Computed values

With vdW-DF-cx, we obtain for cubic Cu$_3$PS$_4$ (copper(I) tetrathiophosphate) (P$\bar{4}$3m) a bulk modulus of 84 GPa. With PET-OMat-S (machine-learned potential), we obtain for tetragonal CdBeZn$_2$S$_4$ (I$\bar{4}$2m) a bulk modulus of 70 GPa. Calculations on ordered HgSe0.25S0.25Te0.5 (I-4) with Stillinger-Weber (force field) yield a bulk modulus of 49 GPa. With r2SCAN, we obtain for rhombohedral MgLa$_4$Ag$_2$Zn (R$\bar{3}$m) a bulk modulus of 47 GPa. Calculations on orthorhombic CrSn$_2$TaO$_8$ (Immm) with MACE-MPA-0 (machine-learned potential) yield a bulk modulus of 195 GPa. Calculations on tetragonal W$_2$CoNiAl$_4$ (P4mm) with r2SCAN yield a bulk modulus of 197 GPa. With PBEsol, we obtain for TiMo5Al2 (P-4m2) a bulk modulus of 219 GPa. Calculations on Fe5Co4Ni (P4/mmm) with MACE-MPA-0 (machine-learned potential) yield a bulk modulus of 198 GPa. Calculations on orthorhombic YInPt$_2$O$_7$ (Imma) with r2SCAN yield a bulk modulus of 216 GPa. With r2SCAN, we obtain for cubic TiFeNiAl (F$\bar{4}$3m) (remark: doubtful) a bulk modulus of 171 GPa. With LDA, we obtain for hexagonal Zr$_2$FeN (P6$_3$/mmc) a bulk modulus of 189 GPa. Calculations on tetragonal Cs$_3$NbO$_8$ (I$\bar{4}$2m) (on the lattice of Rb3NbO8) with MACE-MPA-0 (machine-learned potential) yield a bulk modulus of 56 GPa.